Simulation summary

Q: What does r2SCAN+U give for Bi2CuO4 [I4cm]?
A: The Bi 6s electron count per atom (filled states) is 1.7, the occupied Bi 6s band center relative to the valence band maximum is -8.87 eV, the Bi 6p electron count per atom (filled states) is 1.5, the occupied Bi 6p band center relative to the valence band maximum is -3.51 eV, the Cu 3d electron count per atom (filled states) is 9.2 and the occupied Cu 3d band center relative to the valence band maximum is -3.71 eV.

Task: estimate the r2SCAN result for ordered PdIn0.25Ga0.75 [R3].
Answer: Pd 4d electron count per atom (filled states) 9.3, mean energy of the filled palladium 4d states measured from the Fermi level -3.33 eV, In 5s electron count per atom (filled states) 1.0, mean energy of the filled indium 5s states measured from the Fermi level -6.25 eV, In 5p electron count per atom (filled states) 2.0 and mean energy of the filled indium 5p states measured from the Fermi level -3.91 eV

Q: What does r2SCAN give for PbHfSi2O7 [C2]?
A: The Si 3p electron count per atom (filled states) is 0.9, the occupied Si 3p band center relative to the valence band maximum is -4.91 eV, the O 2p electron count per atom (filled states) is 5.1 and the occupied O 2p band center relative to the valence band maximum is -3.21 eV.

Task: estimate the r2SCAN result for La2NiPdAs2 [P-6m2].
Answer: Pd 4d electron count per atom (filled states) 9.2, mean energy of the filled palladium 4d states measured from the Fermi level -3.67 eV, As 4s electron count per atom (filled states) 1.5, mean energy of the filled arsenic 4s states measured from the Fermi level -11.40 eV, As 4p electron count per atom (filled states) 3.8 and mean energy of the filled arsenic 4p states measured from the Fermi level -3.40 eV

Q: What does r2SCAN give for ThAg2 [P6/mmm]?
A: The Th 6d electron count per atom (filled states) is 3.2, the mean energy of the filled thorium 6d states measured from the Fermi level is -1.98 eV, the Th 5f electron count per atom (filled states) is 0.4, the mean energy of the filled thorium 5f states measured from the Fermi level is -1.79 eV, the Ag 4d electron count per atom (filled states) is 9.7 and the mean energy of the filled silver 4d states measured from the Fermi level is -5.12 eV.

Task: estimate the r2SCAN result for Ni5Rh5Pt2 [C2/m].
Answer: Ni 3d electron count per atom (filled states) 8.7, mean energy of the filled nickel 3d states measured from the Fermi level -2.17 eV, Rh 4d electron count per atom (filled states) 8.3, mean energy of the filled rhodium 4d states measured from the Fermi level -2.97 eV, Pt 5d electron count per atom (filled states) 8.9 and mean energy of the filled platinum 5d states measured from the Fermi level -3.79 eV

Q: What does r2SCAN+rVV10 give for LaCo [R-3m]?
A: The La 5d electron count per atom (filled states) is 2.3, the mean energy of the filled lanthanum 5d states measured from the Fermi level is -1.65 eV, the La 4f electron count per atom (filled states) is 0.1, the mean energy of the filled lanthanum 4f states measured from the Fermi level is -1.47 eV, the Co 3d electron count per atom (filled states) is 7.7 and the mean energy of the filled cobalt 3d states measured from the Fermi level is -2.51 eV.

Q: What does r2SCAN give for Mg3Au2In [P4/mmm]?
A: The Au 5d electron count per atom (filled states) is 9.8, the mean energy of the filled gold 5d states measured from the Fermi level is -5.15 eV, the In 5s electron count per atom (filled states) is 1.5, the mean energy of the filled indium 5s states measured from the Fermi level is -5.40 eV, the In 5p electron count per atom (filled states) is 2.8 and the mean energy of the filled indium 5p states measured from the Fermi level is -2.96 eV.

Q: What does r2SCAN give for Y2ZrGaN [P4/mmm]?
A: The Ga 4p electron count per atom (filled states) is 2.5, the mean energy of the filled gallium 4p states measured from the Fermi level is -1.97 eV, the N 2p electron count per atom (filled states) is 4.1 and the mean energy of the filled nitrogen 2p states measured from the Fermi level is -4.45 eV.

Task: estimate the r2SCAN result for La3Al [Pmmn].
Answer: La 5d electron count per atom (filled states) 2.3, mean energy of the filled lanthanum 5d states measured from the Fermi level -1.18 eV, La 4f electron count per atom (filled states) 0.1, mean energy of the filled lanthanum 4f states measured from the Fermi level -0.80 eV, Al 3p electron count per atom (filled states) 2.0 and mean energy of the filled aluminum 3p states measured from the Fermi level -1.39 eV

Task: estimate the r2SCAN+U+rVV10 result for RbTlCo2Br6 [C2/c].
Answer: Rb 4p electron count per atom (filled states) 6.0, occupied Rb 4p band center relative to the valence band maximum -10.24 eV, Tl 6s electron count per atom (filled states) 1.9, occupied Tl 6s band center relative to the valence band maximum -3.53 eV, Tl 6p electron count per atom (filled states) 0.9 and Co 3d electron count per atom (filled states) 7.3

Q: What does r2SCAN+rVV10 give for Rb2NiMnS4 [Fddd]?
A: The S 3p electron count per atom (filled states) is 4.8 and the mean energy of the filled sulfur 3p states measured from the Fermi level is -2.91 eV.

Task: estimate the r2SCAN+U result for SrMgFe(PO4)2 [P-1].
Answer: Fe 3d electron count per atom (filled states) 6.2, occupied Fe 3d band center relative to the valence band maximum -3.31 eV, P 3p electron count per atom (filled states) 1.0, occupied P 3p band center relative to the valence band maximum -6.80 eV, O 2p electron count per atom (filled states) 5.1 and occupied O 2p band center relative to the valence band maximum -4.54 eV

Q: What does r2SCAN give for HfZr2Sb3 [Cmcm]?
A: The Hf 5d electron count per atom (filled states) is 3.1, the mean energy of the filled hafnium 5d states measured from the Fermi level is -1.92 eV, the Zr 4d electron count per atom (filled states) is 3.2, the mean energy of the filled zirconium 4d states measured from the Fermi level is -1.89 eV, the Sb 5s electron count per atom (filled states) is 1.5 and the mean energy of the filled antimony 5s states measured from the Fermi level is -9.63 eV.

Q: What does r2SCAN+rVV10 give for C10H18O4Pb [P-1]?
A: The Pb 6s electron count per atom (filled states) is 1.9, the occupied Pb 6s band center relative to the valence band maximum is -4.95 eV, the Pb 6p electron count per atom (filled states) is 0.9, the occupied Pb 6p band center relative to the valence band maximum is -3.21 eV, the H 1s electron count per atom (filled states) is 0.7 and the occupied H 1s band center relative to the valence band maximum is -4.61 eV.

Task: estimate the r2SCAN result for Cs4PtTe [P4/mmm].
Answer: Cs 5p electron count per atom (filled states) 6.0, occupied Cs 5p band center relative to the valence band maximum -9.00 eV, Pt 5d electron count per atom (filled states) 9.7, occupied Pt 5d band center relative to the valence band maximum -0.15 eV, Te 5s electron count per atom (filled states) 1.8 and occupied Te 5s band center relative to the valence band maximum -9.23 eV